Simulation summary

zinc-blende gallium(III) arsenide (F-43m, no. 216), interstitial W atom (W_{i}) by DD-RSH-CAM -> zero-phonon transition energy for electron capture by the q = +2 defect 0.98 eV, reorganisation energy λ for electron capture by a centre of charge +2 0.12 eV, mean energy of the phonons coupled to electron capture by a center of charge +2 25 meV, lower bound on the Huang–Rhys factor S for electron capture in charge state +2 4.9, configuration-coordinate crossing-point barrier for electron capture by the +2 charge state 1.53 eV, emission peak energy for radiative electron capture in charge state +2 0.86 eV